DFT results

cubic Cs2NaCmAt6 (#225) was studied in r2SCAN+rVV10, where its volume equals 49.1 Å³ per atom.

tetragonal ordered Hf0.25Zr0.75O2 (#121) was studied in HSE06, where its calculated least direct gap equals 5.88 eV, its calculated band gap with spin-orbit coupling equals 5.83 eV and its calculated least direct gap with spin-orbit coupling equals 5.88 eV.